Formula, Method, Remark, Energy change on exchange with a top-layer atom [eV]
isolated Ru adatom on Cu(100) with 0.25 ML of Ru substituted into the surface layer, DFT-PBEsol, the added element's arrangement is assumed, -0.910
adsorbed Ru monomer on a pseudomorphic Ag double layer on Mo(110), r2SCAN+rVV10, the added element's arrangement is assumed, -0.943
a single W adatom on Ta(110) with Al in a quarter of its top layer, r2SCAN+rVV10, the added element's arrangement is assumed, -1.413